Computed values

HSE06 on r2SCAN geometries gives an O atom (bonded to 1 In, 1 Ga and 2 Zn; 2.68 Å from the defect) at an O vacancy (charge 0; the missing O was bonded to 2 In and 2 Zn; nearest metals Zn at 1.7 Å, In at 2.0 Å, In at 2.1 Å, Zn at 2.4 Å and In at 3.2 Å) in amorphous InGaZnO_x (In/Ga/Zn molar ratio 1/1/2) (remark: such values missed their lab check; a learned potential made the glass) a quadrupole coupling C_Q of ¹⁷O of -3.56 MHz. HSE06 on r2SCAN geometries gives an O atom (bonded to 1 In and 2 Zn; 2.94 Å from the defect) at an O vacancy holding one H (charge -1; as H on metal; the missing O was bonded to 1 In and 3 Zn; nearest metals Zn at 1.5 Å, Zn at 1.7 Å, Zn at 1.8 Å, Zn at 2.6 Å and Zn at 2.9 Å) in amorphous indium-zinc oxide (1:3 In:Zn) (remark: such values missed their lab check; a learned potential made the glass; metals trap two of the electrons, and in HSE06 such forms are almost never as stable as charge +1) a quadrupole coupling C_Q of ¹⁷O of 5.33 MHz.